Task: estimate the r2SCAN on HSE06 geometries result for a $\mathrm{Se_{C}}$ center in 4H-SiC (4H polytype, charge +1, spin 1/2, on the hexagonal site of C, about Cs symmetry, nucleus: Si with 3 C at 1.84 Å and 1 Se at 2.35 Å, with the most spin) (remark: the isotropic part lacks core polarization).
Answer: Si-29 contact hyperfine constant -75.0 MHz and ²⁹Si anisotropic hyperfine parameter b (with A∥ = a + 2b) -32.9 MHz